Calculated properties

Ag4GeCS6 [Cm] / PBE+D3 (remark: doubtful: it includes the strain energy of another functional's geometry) / formation energy referenced to the Cmc21 phases of Ag₂GeS₃ and Ag₂CS₃ 68.72 meV/atom